Simulation summary

According to r2SCAN-D4/SMD//B3LYP-D4, the aqueous GeF3-OGe(OH)3 + F⁻ reaction (Ge–O cleavage, GeO2 cluster model) (3 additional explicit water molecules, 1 M etchant, associative mechanism) (remark: this method missed its lab check; the change with temperature is unreliable) has a log10 of the Eyring rate per bond in s⁻¹ (80 °C, 1 mol/L of etchant) of 7.3. At the PBE0-D3(BJ)/SMD//B3LYP-D4 level, the aqueous cleavage of the Si-Ge bond of SiHF2-GeH3 (a cluster model of SiGe) by F⁻ (3 further explicit waters, etchant at 1 mol/L, associative path) (remark: this method missed its lab check; the change with temperature is unreliable; ωB97M-V's barriers for Ge and SiGe are far above those from measured etch rates) shows a log10 of the Eyring rate per bond in s⁻¹ (80 °C, 1 mol/L of etchant) of 4.7.